Computed values

When a (110)-oriented surface of Co2FePt in P4mm, no. 99 (7.4 Å thin film) is calculated with PBEsol, the magnetic moment per atom is 1.66 μ_B/atom.
When a sheet of Co3NiO8 in R-3m (2 layers) is calculated with r2SCAN+rVV10, the magnetic moment per atom is 0.25 μ_B/atom.
When the (110) surface of Zr2FePd in P4/mmm (6.8 Å film) is calculated with r²SCAN, the magnetic moment per atom is 0.13 μ_B/atom.
When the (101) surface of Cs2IrCl4Br2 in I4/mmm (11.9 Å film) is calculated with HSE06, the magnetic moment per atom is 0.11 μ_B/atom.